First-principles data

## Mo (Im-3m), pair of substitutional chlorine (replacing molybdenum) and interstitial oxygen atoms, supercell of 108 sites, d_pair = 2.36 Å, no host neighbors in common, CN(O–Mo) = 5
DFT-r2SCAN results
change in the relaxation volume on pairing: -2.0 Å³
largest displacement of a host atom: 0.22 Å
Bader charge of Cl: -0.78 e
shortest Cl-Mo distance: 2.35 Å
displacement of Cl off the lattice site: 0.97 Å
Bader charge of O: -1.20 e